Q: What does BEEF-vdW give for Zn4HgMg3Se8 in No. 156 (-1% (0001) biaxial strain)?
A: The strain energy E_s is 1.600 meV/atom and the half-trace of the in-plane stress tensor (compression negative) is -0.933 GPa.

Q: What does PET-OMat-S (machine-learned potential) give for Ti2YN3 in No. 139 (+2% (001) biaxial strain)?
A: The strain energy E_s is 11.88 meV/atom and the half-trace of the in-plane stress tensor (compression negative) is 7.960 GPa.

Q: What does PET-OMat-S (machine-learned potential) give for Sn2MoNb5 in No. 115 (-3% (001) biaxial strain)?
A: The strain energy E_s is 33.84 meV/atom and the half-trace of the in-plane stress tensor (compression negative) is -11.03 GPa.

Q: What does PBEsol give for sodium bismuth sulfide in No. 141 (under uniaxial strain of +1% in the [110] direction)?
A: The strain energy E_s is 0.494 meV/atom and the σ_uniaxial (tensile > 0) is 0.715 GPa.

Task: estimate the Tersoff (force field) result for silica in No. 1 (under uniaxial strain of +2% in the [100] direction).
Answer: strain energy E_s 1.691 meV/atom and σ_uniaxial (tensile > 0) 1.500 GPa

Q: What does MACE-MPA-0 (machine-learned potential) give for NpOSe in No. 129 (under uniaxial strain of +0.8% in the [100] direction)?
A: The strain energy E_s is 0.437 meV/atom and the σ_uniaxial (tensile > 0) is 0.987 GPa.

Q: What does PET-OMat-S (machine-learned potential) give for InIr2B in No. 63 (ε = +1% along [010], all other strain components zero)?
A: The strain energy E_s is 1.317 meV/atom and the σ_uniaxial (tensile > 0) is 2.990 GPa.

Q: What does PBEsol give for HfZrAg8 in C2/m (+3.6% uniaxial strain along [100]) (remark: doubtful)?
A: The strain energy E_s is 7.454 meV/atom.

Q: What does r2SCAN+D3(BJ)+SOC give for BiIrS in No. 198 (under uniaxial strain of -3.6% in the [001] direction)?
A: The strain energy E_s is 20.73 meV/atom and the σ_uniaxial (tensile > 0) is -9.588 GPa.

Task: estimate the PBEsol result for vacancy-ordered double perovskite Rb2SeBr6 (under uniaxial strain of +2.4% in the [111] direction).
Answer: strain energy E_s 1.114 meV/atom and σ_uniaxial (tensile > 0) 0.484 GPa

Q: What does r2SCAN+rVV10 give for PbGe3Se6 in No. 6 (shear strain of +2.25% between the [100] and [010] directions) (remark: doubtful)?
A: The strain energy E_s is 1.015 meV/atom.

Q: What does PET-OMat-S (machine-learned potential) give for Tl2WBr6 in Fm-3m (-3% biaxial strain in the (111) plane)?
A: The strain energy E_s is 5.362 meV/atom and the half-trace of the in-plane stress tensor (compression negative) is -0.933 GPa.

Q: What does PET-MAD-S 1.6 (machine-learned potential) give for rock-salt lead sulfide (+1% (110) biaxial strain)?
A: The strain energy E_s is 1.629 meV/atom and the half-trace of the in-plane stress tensor (compression negative) is 0.950 GPa.

Q: What does LDA give for a 2D sheet of silver fluoride (isotropic in-plane strain of -2%)?
A: The strain energy E_s is 3.482 meV/atom and the avg. in-plane σ_2D (tension > 0) is -0.926 N/m.

Task: estimate the PET-OMat-S (machine-learned potential) result for Al2PdFe2B2 in No. 65 (-1.6% (001) biaxial strain).
Answer: strain energy E_s 5.360 meV/atom and half-trace of the in-plane stress tensor (compression negative) -5.165 GPa

Task: estimate the PET-OMat-S (machine-learned potential) result for Al3Ga4N3As4 in No. 44 (+3% (010) biaxial strain).
Answer: strain energy E_s 16.71 meV/atom and half-trace of the in-plane stress tensor (compression negative) 4.957 GPa